Relaxed structures from a DFT study of these cases:
- the reaction Hf(NMe2)2* + F* + HNMe2(g) → Hf(NMe2)3* + HF(g) at a top Hf atom (originally bonded to 6 F; already out on the surface, 6.3 Å from its lattice site) on fluorinated monoclinic HfO2(-111), with 18.3 F per nm²
- the reaction Hf(NMe2)3* + F* → Hf vacancy + HfF(NMe2)3(g) at a top Hf atom (originally bonded to 6 F; already out on the surface, 6.3 Å from its lattice site) on fluorinated monoclinic HfO2(-111), with 18.3 F per nm²
- the reaction Hf* + 4 F* → Hf vacancy + HfF4(g) at a top Hf atom (originally bonded to 6 F; already out on the surface, 6.3 Å from its lattice site) on fluorinated monoclinic HfO2(-111), with 18.3 F per nm²
- the reaction Hf* + 4 F* + 3 HNMe2(g) → Hf vacancy + HfF(NMe2)3(g) + 3 HF(g) at a top Hf atom (originally bonded to 6 F; already out on the surface, 6.3 Å from its lattice site) on fluorinated monoclinic HfO2(-111), with 18.3 F per nm²
- the reaction Hf(NMe2)2* + F* + Ga(NMe2)3(g) → Hf(NMe2)3* + GaF(NMe2)2(g) at a top Hf atom (originally bonded to 6 F; already out on the surface, 6.3 Å from its lattice site) on fluorinated monoclinic HfO2(-111), with 18.3 F per nm²
- the reaction Hf* + 4 F* + 3 Ga(NMe2)3(g) → Hf vacancy + HfF(NMe2)3(g) + 3 GaF(NMe2)2(g) at a top Hf atom (originally bonded to 6 F; already out on the surface, 6.3 Å from its lattice site) on fluorinated monoclinic HfO2(-111), with 18.3 F per nm²
- a top Hf atom (originally bonded to 6 F; already out on the surface, 6.3 Å from its lattice site) carrying 2 NMe2 (the surface has 2 F fewer) on fluorinated monoclinic HfO2(-111), with 18.3 F per nm²
- a top Hf atom (originally bonded to 6 F; already out on the surface, 6.3 Å from its lattice site) carrying 3 NMe2 (the surface has 3 F fewer) on fluorinated monoclinic HfO2(-111), with 18.3 F per nm²

They can include metastable forms and reference structures, such as a clean host or a free molecule. Learned potentials proposed many of the starting structures, and made any amorphous part.

A slab (C6F45H18Hf36N3O48), relaxed in r2SCAN+rVV10 with the first 48 atoms held:
156
Lattice="11.8704 0 0 -4.9449 11.0328 0 0 0 30" pbc="T T F"
F 9.338 1.95 6.002
F 3.736 5.632 6
F -1.868 9.308 6
F 6.496 1.331 6.55
F 0.893 5.012 6.549
F 7.156 8.689 6.55
F 2.478 2.904 6.79
F 8.741 6.584 6.793
F 3.136 10.257 6.793
F -0.059 2.375 6.91
F 6.208 6.051 6.912
F 0.603 9.726 6.913
F 7.902 3.656 7.112
F 2.297 7.333 7.113
F -3.308 11.009 7.113
F 10.588 0.273 7.436
F 4.982 3.952 7.436
F -0.624 7.63 7.437
O 4.238 0.622 7.831
Hf 9.644 2.478 7.787
O -1.368 4.301 7.831
Hf 4.039 6.155 7.787
O 4.898 7.978 7.832
Hf -1.566 9.832 7.787
Hf 6.326 0.195 8.047
Hf 0.721 3.875 8.045
Hf 6.986 7.552 8.046
Hf 3.796 2.488 8.232
Hf -1.809 6.166 8.234
Hf 4.457 9.844 8.233
F 8.348 0.873 8.5
F 2.743 4.551 8.499
F -2.862 8.229 8.502
Hf 0.484 0.349 8.714
Hf 6.749 4.027 8.713
Hf 1.143 7.705 8.713
F 1.806 2.053 8.871
O 5.873 2.157 8.941
F 8.072 5.729 8.873
O 0.267 5.835 8.941
F 2.467 9.407 8.875
O 6.533 9.512 8.942
O -0.677 2.062 9.205
O 5.588 5.74 9.205
O -0.017 9.419 9.206
O 8.494 3.226 9.455
O 2.889 6.904 9.455
O -2.716 10.583 9.456
O 3.803 2.902 10.17
O -1.81 6.568 10.188
O 4.484 10.285 10.173
O 6.618 0.196 10.504
O 0.989 3.885 10.493
O 7.282 7.537 10.557
O 0.212 0.26 10.808
O 6.487 3.942 10.798
O 0.876 7.614 10.816
Hf 5.493 1.973 11.1
Hf -0.139 5.669 11.122
Hf 6.175 9.335 11.134
O 4.204 0.427 11.247
Hf -0.266 2.306 11.247
O 4.866 7.778 11.233
O -1.396 4.074 11.304
Hf 5.976 5.991 11.325
Hf 0.37 9.677 11.304
Hf 8.537 3.471 11.457
O 4.014 5.372 11.545
Hf 2.944 7.168 11.467
O -1.572 9.044 11.547
Hf -2.68 10.854 11.537
O 9.663 1.691 11.591
Hf 8.395 0.095 11.74
Hf 2.768 3.759 11.745
Hf -2.821 7.473 11.797
O 1.715 1.869 12.035
O 2.45 9.195 12.005
O 8.029 5.469 12.07
O 7.272 1.932 12.291
O 1.635 5.599 12.325
O -3.95 9.295 12.352
O 4.488 2.909 12.624
O -1.158 6.468 12.693
O 5.107 10.177 12.662
F -0.254 2.615 13.334
O 0.452 10.008 13.327
O 5.965 6.329 13.365
O 2.669 0.053 13.612
F 8.788 3.6 13.636
O 3.225 7.315 13.61
O 2.403 3.663 13.879
O -3.244 7.33 13.889
O 3.063 10.993 13.912
Hf 7.634 5.45 14.137
F 0.749 7.482 14.1
Hf 2.116 9.121 14.087
O 0.179 0.089 14.348
Hf 1.405 1.709 14.258
Hf 2.08 5.669 14.393
O 5.55 1.345 14.504
Hf 7.439 1.936 14.503
O 6.507 3.775 14.464
F 6.177 8.708 14.579
Hf -3.512 9.37 14.622
Hf 4.527 3.267 14.658
Hf 5.181 10.724 14.706
F 0.167 5.208 14.823
Hf -1.252 6.905 14.774
O -1.479 8.885 14.783
F 9.556 1.615 14.934
O 4.021 5.217 15.024
Hf -0.667 10.791 15.031
Hf 4.842 7.061 15.145
F 3.222 1.795 15.339
F 3.88 9.069 15.285
F 9.303 5.412 15.386
F 1.093 9.694 15.723
F 6.653 6.19 15.755
F 0.738 2.465 15.869
F 2.411 6.963 15.904
F -2.649 10.725 15.982
F 8.047 8.459 16.267
F 7.36 1.697 16.446
F 5.005 3.081 16.612
F -0.582 7.001 16.552
F 5.559 10.526 16.555
F 4.682 0.383 16.882
F 4.83 7.338 17.005
H 3.159 9.892 17.973
H 8.638 0.549 18.083
H 7.176 5.304 18.17
Hf 5.789 1.785 18.297
H 5.48 4.81 18.296
C 3.167 10.788 18.614
H 3.222 0.111 18.676
C 6.456 4.741 18.781
N 6.771 0.158 18.99
H 2.077 1.423 18.976
N 6.867 3.36 18.963
H 8.941 3.788 18.981
H 1.088 9.212 19.139
C 2.999 0.947 19.338
N 4.097 1.899 19.393
H 3.768 10.534 19.498
C 8.172 3.295 19.595
H 6.381 5.264 19.745
C 1.175 10.13 19.739
H 8.471 2.26 19.76
H 2.871 3.52 19.989
H 0.175 10.431 20.053
H 2.784 0.539 20.336
C 3.771 2.977 20.312
H 4.594 3.686 20.389
H 8.164 3.802 20.57
H 1.747 9.877 20.642
H 3.569 2.585 21.318

A slab (C6F45H18Hf36N3O48), relaxed in r2SCAN+rVV10 with the first 48 atoms held:
156
Lattice="11.8704 0 0 -4.9449 11.0328 0 0 0 30" pbc="T T F"
F 9.338 1.95 6.002
F 3.736 5.632 6
F -1.868 9.308 6
F 6.496 1.331 6.55
F 0.893 5.012 6.549
F 7.156 8.689 6.55
F 2.478 2.904 6.79
F 8.741 6.584 6.793
F 3.136 10.257 6.793
F -0.059 2.375 6.91
F 6.208 6.051 6.912
F 0.603 9.726 6.913
F 7.902 3.656 7.112
F 2.297 7.333 7.113
F -3.308 11.009 7.113
F 10.588 0.273 7.436
F 4.982 3.952 7.436
F -0.624 7.63 7.437
O 4.238 0.622 7.831
Hf 9.644 2.478 7.787
O -1.368 4.301 7.831
Hf 4.039 6.155 7.787
O 4.898 7.978 7.832
Hf -1.566 9.832 7.787
Hf 6.326 0.195 8.047
Hf 0.721 3.875 8.045
Hf 6.986 7.552 8.046
Hf 3.796 2.488 8.232
Hf -1.809 6.166 8.234
Hf 4.457 9.844 8.233
F 8.348 0.873 8.5
F 2.743 4.551 8.499
F -2.862 8.229 8.502
Hf 0.484 0.349 8.714
Hf 6.749 4.027 8.713
Hf 1.143 7.705 8.713
F 1.806 2.053 8.871
O 5.873 2.157 8.941
F 8.072 5.729 8.873
O 0.267 5.835 8.941
F 2.467 9.407 8.875
O 6.533 9.512 8.942
O -0.677 2.062 9.205
O 5.588 5.74 9.205
O -0.017 9.419 9.206
O 8.494 3.226 9.455
O 2.889 6.904 9.455
O -2.716 10.583 9.456
O 3.803 2.9 10.171
O -1.81 6.567 10.188
O 4.484 10.284 10.173
O 6.617 0.196 10.504
O 0.989 3.884 10.493
O 7.282 7.538 10.56
O 0.212 0.26 10.808
O 6.487 3.942 10.798
O 0.875 7.614 10.816
Hf 5.493 1.973 11.1
Hf -0.139 5.669 11.121
Hf 6.174 9.335 11.136
O 4.203 0.427 11.248
Hf -0.266 2.306 11.247
O 4.865 7.778 11.233
O -1.396 4.074 11.306
Hf 5.976 5.991 11.327
Hf 0.37 9.677 11.302
Hf 8.537 3.473 11.457
O 4.014 5.371 11.544
Hf 2.944 7.166 11.466
O -1.574 9.044 11.547
Hf -2.68 10.853 11.537
O 9.663 1.692 11.589
Hf 8.398 0.094 11.739
Hf 2.769 3.758 11.746
Hf -2.822 7.473 11.799
O 1.714 1.867 12.037
O 2.449 9.194 12.003
O 8.027 5.47 12.073
O 7.273 1.931 12.289
O 1.635 5.597 12.325
O -3.951 9.297 12.355
O 4.489 2.91 12.624
O -1.157 6.469 12.693
O 5.11 10.179 12.663
F -0.255 2.61 13.336
O 0.45 10.007 13.324
O 5.962 6.329 13.367
O 2.666 0.053 13.615
F 8.783 3.605 13.634
O 3.224 7.312 13.609
O 2.405 3.66 13.88
O -3.246 7.33 13.891
O 3.062 10.99 13.908
Hf 7.63 5.453 14.142
F 0.752 7.479 14.101
Hf 2.117 9.118 14.083
Hf 1.403 1.709 14.26
O 0.18 0.087 14.377
Hf 2.081 5.666 14.393
O 5.549 1.343 14.5
Hf 7.442 1.933 14.496
O 6.506 3.773 14.471
F 6.172 8.712 14.595
Hf -3.51 9.369 14.628
Hf 4.528 3.263 14.661
Hf 5.175 10.724 14.715
F 0.169 5.206 14.824
Hf -1.25 6.903 14.773
O -1.477 8.883 14.775
F 9.564 1.622 14.9
O 4.021 5.212 15.027
Hf -0.664 10.787 15.026
Hf 4.835 7.061 15.155
F 3.223 1.79 15.341
F 3.872 9.067 15.285
F 9.308 5.413 15.382
F 1.087 9.686 15.718
F 6.649 6.196 15.757
F 0.755 2.477 15.873
F 2.421 6.961 15.903
F -2.629 10.714 15.99
F 8.05 8.459 16.271
F 7.378 1.634 16.428
F -0.576 7.005 16.549
F 4.999 3.063 16.624
F 5.489 10.558 16.576
F 4.709 0.383 16.884
H 7.637 3.967 17.014
F 4.83 7.35 17.011
H 3.05 2.655 18.147
C 7.778 4.172 18.079
H 7.492 5.221 18.245
Hf 5.816 1.717 18.281
H 8.855 4.086 18.293
H 1.84 9.17 18.511
H 3.911 10.508 18.756
N 6.988 3.267 18.878
H 0.285 9.917 18.921
N 6.884 0.19 19.045
H 2.207 1.486 19.166
C 2.997 2.251 19.163
C 1.349 9.9 19.17
H 8.724 1.165 19.28
C 8.292 0.17 19.394
N 4.275 1.698 19.578
H 2.674 3.068 19.822
H 1.441 9.523 20.199
C 7.095 3.6 20.288
H 3.492 10.879 20.434
H 6.723 4.614 20.494
H 8.141 3.556 20.627
C 4.204 1.148 20.914
H 6.519 2.901 20.896
H 3.426 0.373 20.987
H 5.158 0.7 21.191
H 3.959 1.923 21.655
